Zr4AgAl3 (Pmmm) by PET-OMAD-S (machine-learned potential) => VRH shear modulus G 45.53 GPa, modulus of elasticity (Hill average) 119.6 GPa, VRH Poisson's ratio 0.313, longitudinal acoustic velocity (polycrystalline average) 5.244 km/s, polycrystalline shear wave velocity 2.734 km/s, Debye characteristic temperature from elastic data 342.1 K
Ca2HgF6 (Immm) by LDA => VRH shear modulus G 39.22 GPa, modulus of elasticity (Hill average) 105.4 GPa, VRH Poisson's ratio 0.343, longitudinal acoustic velocity (polycrystalline average) 5.414 km/s, polycrystalline shear wave velocity 2.645 km/s
CaAl2S4 (I422) by PET-OMat-S (machine-learned potential) => VRH shear modulus G 21.50 GPa, modulus of elasticity (Hill average) 54.60 GPa, elastic stiffness coefficient c11 50.62 GPa, elastic stiffness coefficient c12 32.93 GPa, elastic stiffness coefficient c13 17.85 GPa, elastic stiffness coefficient c33 134.3 GPa
Ti5Mo3 (Im-3m) by EAM (force field) => VRH shear modulus G 69.49 GPa, modulus of elasticity (Hill average) 181.2 GPa, elastic stiffness coefficient c11 212.0 GPa, elastic stiffness coefficient c12 125.3 GPa, elastic stiffness coefficient c44 95.33 GPa, VRH Poisson's ratio 0.304
ScCu4Au (F-43m) by SevenNet-0 (machine-learned potential) => VRH shear modulus G 35.00 GPa, modulus of elasticity (Hill average) 96.24 GPa, elastic stiffness coefficient c11 165.5 GPa, elastic stiffness coefficient c12 109.4 GPa, elastic stiffness coefficient c44 40.62 GPa, VRH Poisson's ratio 0.375
AsSeBr (P21/m) by LDA => VRH shear modulus G 14.85 GPa, modulus of elasticity (Hill average) 38.02 GPa, VRH Poisson's ratio 0.280
Rh2CdIn (P4/mmm) by PET-OMat-S (machine-learned potential) => VRH shear modulus G 62.81 GPa, modulus of elasticity (Hill average) 163.9 GPa, elastic stiffness coefficient c11 198.6 GPa, elastic stiffness coefficient c12 111.7 GPa, elastic stiffness coefficient c13 110.9 GPa, elastic stiffness coefficient c33 193.3 GPa
CdHg2In3Sb3O3 (Cm) by MACE-MPA-0 (machine-learned potential) => VRH shear modulus G 9.37 GPa, modulus of elasticity (Hill average) 24.76 GPa, VRH Poisson's ratio 0.322, longitudinal acoustic velocity (polycrystalline average) 2.470 km/s, polycrystalline shear wave velocity 1.267 km/s, Debye characteristic temperature from elastic data 135.7 K
Rb2PbAs2 (Ibam) by PET-OMat-S (machine-learned potential) => VRH shear modulus G 4.33 GPa, modulus of elasticity (Hill average) 11.87 GPa, maximum zone-centre phonon frequency ω_max of the modelled cell 177.0 1/cm, VRH Poisson's ratio 0.371, longitudinal acoustic velocity (polycrystalline average) 2.197 km/s, polycrystalline shear wave velocity 0.993 km/s
AuCu2PS4 (I-42m) by PBEsol => VRH shear modulus G 15.11 GPa, modulus of elasticity (Hill average) 42.97 GPa, elastic stiffness coefficient c11 119.1 GPa, elastic stiffness coefficient c12 84.08 GPa, elastic stiffness coefficient c13 77.49 GPa
La2GeTiO6 (R-3) by MACE-MPA-0 (machine-learned potential) => VRH shear modulus G 33.97 GPa, modulus of elasticity (Hill average) 93.49 GPa, elastic stiffness coefficient c11 220.9 GPa, elastic stiffness coefficient c12 138.5 GPa, elastic stiffness coefficient c13 69.19 GPa, elastic stiffness coefficient c33 170.6 GPa
Ga5N2P2Sb (R3m) by PET-OMat-S (machine-learned potential) => VRH shear modulus G 35.52 GPa, modulus of elasticity (Hill average) 91.98 GPa, elastic stiffness coefficient c11 119.4 GPa, elastic stiffness coefficient c12 45.92 GPa, elastic stiffness coefficient c13 48.66 GPa, elastic stiffness coefficient c33 150.8 GPa
LaZrSbO6 (P312) by MACE-MPA-0 (machine-learned potential) => VRH shear modulus G 51.31 GPa, modulus of elasticity (Hill average) 134.7 GPa, elastic stiffness coefficient c11 227.2 GPa, elastic stiffness coefficient c12 107.5 GPa, elastic stiffness coefficient c13 79.27 GPa, elastic stiffness coefficient c33 139.8 GPa
Hg2Cd2SeTe3 (Fmm2) by r2SCAN => VRH shear modulus G 13.93 GPa, modulus of elasticity (Hill average) 37.70 GPa, VRH Poisson's ratio 0.353, longitudinal acoustic velocity (polycrystalline average) 3.026 km/s, polycrystalline shear wave velocity 1.444 km/s
MgSc3Mn2 (P4/mmm) by PET-OMat-S (machine-learned potential) => VRH shear modulus G 26.29 GPa, modulus of elasticity (Hill average) 66.69 GPa, elastic stiffness coefficient c11 79.62 GPa, elastic stiffness coefficient c12 33.76 GPa, elastic stiffness coefficient c13 40.21 GPa, elastic stiffness coefficient c33 52.10 GPa
KNaCd2Bi2 (P4mm) by PBEsol => VRH shear modulus G 9.15 GPa, modulus of elasticity (Hill average) 24.06 GPa, elastic stiffness coefficient c11 48.03 GPa, elastic stiffness coefficient c12 14.28 GPa, elastic stiffness coefficient c13 13.67 GPa, elastic stiffness coefficient c33 24.97 GPa